Computed values

InTi₃ (P4/mmm) | r2SCAN | formation energy per atom: -0.14 eV per atom
AsCs₂LiNa₃Sb (Pm) | HSE06 | formation energy per atom: -0.49 eV per atom
HLaS₂ (P2₁/m) | r2SCAN | formation energy per atom: -1.66 eV per atom
AlRuY (P6̄m2) | PET-OMAD-S (machine-learned potential) | formation energy per atom: -0.39 eV per atom